Calculated properties

| compound | space group | method | result |
|---|---|---|---|
| Y3TaS7 | Cmcm | r2SCAN meta-GGA | theoretical minimum direct energy gap 1.105 eV |
| CuPt | Pm-3m | DFT (PBEsol) | average DOS within approximately ±0.2 eV of the Fermi level 1.250 states/eV per atom; average Fermi velocity 2.919 10⁵ m/s |
| LaPt3B | P4mm | PET-OMat-S (machine-learned potential) | bulk modulus K 161 GPa |
| Ni7Pd3 | C2/m | PET-OMat-S (machine-learned potential) | wavenumber of the lowest-lying optical phonon at the Brillouin zone centre (negative if imaginary) 92.53 cm⁻¹ |